compound & symmetry & case & method & remark & result \\
\hline
monoclinic WSSe & #8 & two-dimensional (2D) nanosheet, 2 layers & r2SCAN+D3(BJ) & - & mean distance to the nearest neighbour 2.451 Å; height between the outermost atoms 9.872 Å; mean spacing of the layers 6.418 Å \\
tetragonal Li$_2$CrF$_6$(100) surface & #136 & 6.9 Å film & PET-OMat-S (machine-learned potential) & - & surface energy 0.8 J/m² \\
monoclinic Mg$_4$ZnCdO$_6$ & #8 & - & SevenNet-l3i5 (machine-learned potential) & - & bulk modulus 111 GPa \\
monoclinic Ga$_{10}$PN$_5$As$_4$ & #6 & - & DFT (PBE) & - & energy of formation -0.1 eV per atom \\
CdS & - & (11-20) film, about 8 Å thick & DFT-LDA & - & electron affinity 4.7 eV \\
monoclinic Li$_2$TaSbN$_4$(010) surface & #12 & 4.6 Å film & DFT (PBE) & - & work function 4.6 eV \\
GST124 & - & two-dimensional (2D) nanosheet & hybrid DFT (HSE06) & - & ionization potential 5.0 eV \\
cubic cobalt aluminate & #227 & neutral Co-on-Al antisite defect, 28-atom cell & DFT (PBE) & - & net spin moment of the cell 0.000 μB; largest spin moment on one atom 2.568 μB \\
Zn2Sn3O8 & P63mc & neutral Zn vacancy (4-fold site), 26-atom cell, from the pure elements & DFT (r2SCAN) & - & defect formation energy 6.1 eV \\
tetragonal aluminum tantalate(110) surface & #109 & 4.6 Å film & DFT (PBE) & - & ionization potential 8.0 eV \\
monoclinic YScSi$_2$O$_7$ & #5 & neutral Si self-interstitial, 33-atom cell, from the pure elements & DFT (PBEsol) & - & defect formation energy 4.7 eV \\
monoclinic W$_6$C$_5$(110) surface & #12 & 8.7 Å film & DFT-LDA & - & work function 4.7 eV \\
orthorhombic calcium orthostannate(100) surface & #55 & 8.6 Å film & PBE+rVV10L & - & electron affinity 4.1 eV \\
trigonal Mg$_3$STe$_2$ & #156 & - & DFT (PBEsol) & - & calculated smallest direct gap 1.601 eV \\
Fe$_4$Se$_3$S & - & two-dimensional (2D) nanosheet & PET-OMat-S (machine-learned potential) & doubtful: the cell and its end members may not have kept one structure & energy of mixing from FeS and FeSe as such sheets -2.145 meV/atom \\
monoclinic GaAlSb$_2$ & #12 & - & PBE+D3 & doubtful & density of states within about 0.4 eV of the Fermi level 0.396 states/eV per atom \\